First-principles data

With r²SCAN, we obtain for Li$_{2}$PbGeSe$_{4}$ [I$\bar{4}$2m, No. 121] a CBM effective mass of 0.37 m0.

Calculations on a sheet of Re2S3Se [P-1] (1 layer) with r²SCAN+D3(BJ) yield a CBM effective mass of 0.58 m0.

Calculations on ordered InP$_{0.8}$Sb$_{0.2}$ [I$\bar{4}$, No. 82] with GGA-PBEsol yield a CBM effective mass of 0.03 m0.

Calculations on CuAg$_{3}$Cd$_{2}$Si$_{2}$Te$_{8}$ [C2, No. 5] with HLE16 yield a CBM effective mass of 0.15 m0.

Calculations on a two-dimensional (2D) nanosheet of ordered In$_{0.5}$Ga$_{0.5}$Se [Pmma, No. 51] (1 layer) with rVV10 yield a CBM effective mass of 0.16 m0.

With r²SCAN+D3(BJ), we obtain for Sc$_{6}$AlN$_{7}$ [C2/m, No. 12] (remark: doubtful) a CBM effective mass of 0.28 m0.

With HSE06+D3(BJ), we obtain for ordered Si$_{0.75}$Ge$_{0.25}$S$_{2}$ [I$\bar{4}$2m, No. 121] a CBM effective mass of 0.52 m0.

With r²SCAN, we obtain for Ti$_{2}$Pt$_{2}$InBi [I$\bar{4}$2d, No. 122] (remark: doubtful) a CBM effective mass of 0.70 m0.

Calculations on BaScCuSe$_{3}$ [P2$_{1}$/m, No. 11] with r²SCAN yield a CBM effective mass of 0.55 m0.

Calculations on Cs$_{2}$AgRhF$_{6}$ [Fm$\bar{3}$m, No. 225] with GGA-PBEsol yield a CBM effective mass of 0.89 m0.

Calculations on RbNa$_{2}$AsO$_{4}$ [I222, No. 23] with r²SCAN yield a CBM effective mass of 0.44 m0.

Calculations on Br3CdCl3RbSb [P1, #1] with optPBE-vdW (remark: doubtful: it relaxed to a cell whose proportions differ from the given one's by over 8%) yield a CBM effective mass of 1.01 m0.

With optB86b-vdW, we obtain for TiSi2C3 [Imm2] a CBM effective mass of 0.39 m0.

Calculations on SrSbO$_{2}$Cl [Cmcm, No. 63] with r²SCAN yield a CBM effective mass of 0.73 m0.

Calculations on SnSi$_{3}$S$_{4}$Te$_{4}$ [P1, No. 1] with r²SCAN+D3(BJ) yield a CBM effective mass of 1.01 m0.

Calculations on SnGeO$_{3}$ [P2$_{1}$/c, No. 14] with vdW-DF3-opt2 yield a CBM effective mass of 0.58 m0.

Calculations on MgZn$_{4}$Se$_{4}$Te [Imm2, No. 44] with LDA yield a CBM effective mass of 0.10 m0.

Calculations on double perovskite Ca$_{2}$CrSbO$_{6}$ with GGA-PBEsol (remark: doubtful) yield a CBM effective mass of 2.19 m0.

Calculations on Mg$_{2}$NH [Fd$\bar{3}$m, No. 227] with LDA (VWN) yield a CBM effective mass of 0.39 m0.

Calculations on a two-dimensional (2D) nanosheet of PoHgSe$_{2}$ [C2/m, No. 12] (2 layers) with r²SCAN+D3(BJ) (remark: doubtful) yield a CBM effective mass of 0.40 m0.

Calculations on Mg$_{4}$La$_{4}$N$_{4}$SO$_{3}$ [Cm, No. 8] with vdW-DF2 yield a CBM effective mass of 0.45 m0.

Calculations on RbSc$_{5}$Se$_{8}$ [C2/m, No. 12] with LDA (remark: doubtful) yield a CBM effective mass of 0.63 m0.

With r²SCAN+rVV10, we obtain for MnAuO3 [P21/m] (remark: not the ground state) a CBM effective mass of 1.30 m0.

With r²SCAN, we obtain for KLuO$_{2}$ [P6$_{3}$/mmc, No. 194] a CBM effective mass of 0.42 m0.

With r²SCAN, we obtain for ZnHg$_{2}$In$_{3}$P$_{3}$S$_{3}$ [Cm, No. 8] a CBM effective mass of 0.09 m0.

Calculations on Sc$_{3}$Cu$_{3}$SeS$_{5}$ [P31m, No. 157] with r²SCAN yield a CBM effective mass of 0.81 m0.

Calculations on a two-dimensional (2D) nanosheet of SrPb$_{2}$O$_{2}$Cl$_{2}$ [C2/m, No. 12] (1 layer) with r²SCAN yield a CBM effective mass of 0.52 m0.

With LDA, we obtain for a sheet of In4Al3GaS6Se2 a CBM effective mass of 0.25 m0.

With LDA, we obtain for Ag6AsPS6 [R3] a CBM effective mass of 0.44 m0.

With LDA, we obtain for CsICl6 [R-3m] (remark: doubtful) a CBM effective mass of 0.49 m0.

With AM05, we obtain for Mg$_{6}$STe$_{3}$Se$_{2}$ [C2/m, No. 12] (remark: doubtful) a CBM effective mass of 0.26 m0.

Calculations on a two-dimensional (2D) nanosheet of LuScS$_{2}$Br$_{2}$ [Pmm2, No. 25] (2 layers) with MS-B86bl yield a CBM effective mass of 1.19 m0.